Calculated properties

Within r2SCAN, MnAlP (space group Pnma, #62) is found to have a distance between the nearest manganese and phosphorus atoms of 2.28 angstrom and a distance between the nearest aluminum and phosphorus atoms of 2.55 angstrom.
Within r2SCAN, SrIr2Al2 (space group P4/nmm, #129) is found to have a distance between the nearest iridium and aluminum atoms of 2.47 angstrom and a distance between the nearest strontium and iridium atoms of 3.27 angstrom.